At the rVV10 level, C8H6N2O2S4 (P-1) (at p = 1.5 GPa) shows a hole effective mass (harmonic mean over directions) of 0.573 m₀.

According to rVV10, C18H4I4N4S4 (P-1) has a hole effective mass (harmonic mean over directions) of 2.893 m₀.

According to rev-vdW-DF2, HfLi2K2S4 (C2/m) (with the lattice vectors of K2Li2HfSe4) (remark: doubtful) has a hole effective mass (harmonic mean over directions) of 0.776 m₀.

At the HSE06 hybrid DFT level, Cs2RbTl3I6 (C2/m) (remark: doubtful) shows a hole effective mass (harmonic mean over directions) of 2.721 m₀.

According to DFT (PBEsol), kyanite (Al2SiO5) (P-1) (-1.5% uniaxial strain along [010]) has a hole effective mass (harmonic mean over directions) of 2.236 m₀, a ΔE vs. the undeformed cell of 2.183 meV/atom and an applied uniaxial stress (σ > 0 for tension) of -4.729 GPa.

According to r2SCAN meta-GGA, ordered Ba0.25Sr0.5Ca0.25S (Cmmm) has a hole effective mass (harmonic mean over directions) of 0.570 m₀.

According to r2SCAN+D3(BJ), C2HgN2Te2 (C2/m) has a hole effective mass (harmonic mean over directions) of 0.792 m₀.

According to mBJ, ilmenite-type MgGeO3 (R-3) (-1.5% uniaxial strain along [1-100], other dimensions held) (remark: doubtful) has a hole effective mass (harmonic mean over directions) of 1.883 m₀.

According to DFT (PBEsol), Pb5S2SeTe2 (I4mm) (+2.4% biaxial strain in the (110) plane, other dimensions held) (remark: doubtful) has a hole effective mass (harmonic mean over directions) of 0.316 m₀.

At the HLE17 level, SnIn2F4 (I4/mmm) shows a hole effective mass (harmonic mean over directions) of 1.377 m₀ and a median photon energy hν for optical transitions of 4.905 eV.

At the GLLB-SC level, CTe2 (Pbcn) (remark: doubtful) shows a hole effective mass (harmonic mean over directions) of 0.501 m₀.

According to r2SCAN meta-GGA, ordered Na0.75Li0.25GaC (P-6m2) (remark: doubtful: the gap is so narrow that the bands may be inverted) has a hole effective mass (harmonic mean over directions) of 0.359 m₀.